* low-density amorphous InGaZnO4 (4.75 g/cm³), In atom (bonded to 5 O; 3.10 Å from the defect) at interstitial H (charge -1; as H on metal; nearest metals Zn at 1.6 Å, In at 2.5 Å, Zn at 2.7 Å, Zn at 3.0 Å and In at 3.1 Å): LAK on r2SCAN geometries (remark: such values missed their lab check, which had only other elements; a learned potential made the glass; usually not the lowest form at this charge; includes a lasting rearrangement of the glass) ¹¹⁵In quadrupolar coupling constant C_Q -147 MHz